AlMe2Cl adsorbed on α-cristobalite SiO2(101) with 4.9 Si-H per nm², not dissociated, surface concentration 0.61E14 cm-2; r²SCAN+rVV10; E_def(surface) 0.21 eV; adsorbate deformation energy 0.23 eV; interaction energy of the strained adsorbate and surface in the distortion/interaction analysis -1.13 eV; adsorption energy contribution from nonlocal vdW correlation -0.31 eV
GaMe3 adsorbed on bare monoclinic HfO2(-111), not dissociated, surface concentration 0.76E14 cm-2; r²SCAN+rVV10; E_def(surface) 0.37 eV; adsorbate deformation energy 0.66 eV; interaction energy of the strained adsorbate and surface in the distortion/interaction analysis -2.63 eV; adsorption energy contribution from nonlocal vdW correlation -0.43 eV
SiMe3(NMe2) adsorbed on Si(100)-(2×1), with one F on each dimer atom, coverage 0.85 per nm², intact; r²SCAN+rVV10; E_def(surface) 1.81 eV; adsorbate deformation energy 0.50 eV; interaction energy of the strained adsorbate and surface in the distortion/interaction analysis -2.93 eV; adsorption energy contribution from nonlocal vdW correlation -0.58 eV
EtNH2 adsorbed on Ru(0001), with a full layer of H in fcc hollows, coverage 0.99 per nm², intact; r²SCAN+rVV10; E_def(surface) 0.24 eV; adsorbate deformation energy 0.01 eV; interaction energy of the strained adsorbate and surface in the distortion/interaction analysis -0.90 eV; adsorption energy contribution from nonlocal vdW correlation -0.31 eV
SiH3 adsorbed on TiN(111), with a full layer of NH in the places of the next N, coverage 1.08 per nm², intact; r²SCAN+rVV10 (remark: an idealized termination); E_def(surface) 1.51 eV; adsorbate deformation energy 0.05 eV; interaction energy of the strained adsorbate and surface in the distortion/interaction analysis -3.37 eV; adsorption energy contribution from nonlocal vdW correlation -0.22 eV; adsorption ΔZPE 0.15 eV; largest harmonic wavenumber of the adsorbed species 2200 cm-1
atomic Cl adsorbed on bare RuAl(110), coverage 1.00 per nm²; r²SCAN+rVV10; E_def(surface) 0.10 eV; interaction energy of the strained adsorbate and surface in the distortion/interaction analysis -3.90 eV; adsorption energy contribution from nonlocal vdW correlation -0.16 eV; adsorption ΔZPE 0.03 eV; largest harmonic wavenumber of the adsorbed species 329 cm-1
AlMe3 adsorbed on amorphous Al2O3 with 7.2 F per nm², not dissociated, surface concentration 0.90E14 cm-2; r²SCAN+rVV10 (remark: partly dissociated, with a bond stretched by over 18%; one small patch, and a learned potential made the glass; the surface is metastable, as it has a lower form; at best metastable, as a reacted form is lower in r2SCAN+rVV10; a bond of the surface opens); E_def(surface) 1.88 eV; adsorbate deformation energy 2.92 eV; interaction energy of the strained adsorbate and surface in the distortion/interaction analysis -6.26 eV; adsorption energy contribution from nonlocal vdW correlation -0.24 eV
Hf(OEt)4 adsorbed on hydroxylated monoclinic ZrO2(-111), with 4.5 bridging OH per nm², coverage 0.56 per nm², intact; r²SCAN+rVV10 (remark: a bond of the surface opens); E_def(surface) 1.41 eV; adsorbate deformation energy 2.23 eV; interaction energy of the strained adsorbate and surface in the distortion/interaction analysis -7.90 eV; adsorption energy contribution from nonlocal vdW correlation -0.99 eV